Simulation summary

Crystal  Symmetry  Case  Theory  Remark  Result
BaSe₂S  P4̄2₁m, No. 113  -3% uniaxial strain along [100], other dimensions held  mBEEF  -  strain energy Es 4.193 meV atom⁻¹; uniaxial tensile stress (negative in compression) -1.433 GPa
CaAg3Ga2  Cmmm  -2% biaxial strain in the (001) plane  DFT-HSE06  doubtful  strain energy Es 6.989 meV atom⁻¹